DFT results

HSE06 on r2SCAN geometries predicts that a Zn atom (bonded to 5 O; 2.42 Å from the defect) at interstitial H (charge +1; as a hydroxyl; nearest metals Zn at 2.3 Å, Ga at 2.4 Å, Zn at 2.4 Å, In at 2.6 Å and Zn at 2.7 Å) in amorphous phase of InGaZnO4 (3 K/ps quench) (remark: such values missed their lab check; a learned potential made the glass) has a quadrupole coupling C_Q of ⁶⁷Zn of -28.9 MHz.